Cs$_{3}$H$_{2}$F [I4/mmm] by HSE06 hybrid DFT -> a-axis lattice constant 4.426 Å, unit-cell edge length c 18.77 Å, crystal density 3.790 g/cm3, mean distance to the closest neighbouring atom 3.083 Å, minimum interatomic distance 3.055 Å
paramontroseite vanadium dioxide, Mn replacing vanadium, 1 in every 8 substituted by DFT (PBEsol) -> a-axis lattice constant 9.235 Å, cell length b 2.823 Å, unit-cell edge length c 4.804 Å, mean distance between the dopant and its 6 nearest neighbours 1.918 Å, ΔV/V (per-atom volumes) 0.215 %
KBa$_{2}$O$_{6}$I [R$\bar{3}$] by r2SCAN meta-GGA -> a-axis lattice constant 6.213 Å, unit-cell edge length c 14.61 Å
V5Au [Cmmm] by r2SCAN meta-GGA -> a-axis lattice constant 4.411 Å, cell length b 12.26 Å, unit-cell edge length c 3.067 Å, crystal density 9.041 g/cm3, mean distance to the closest neighbouring atom 2.497 Å, minimum interatomic distance 2.442 Å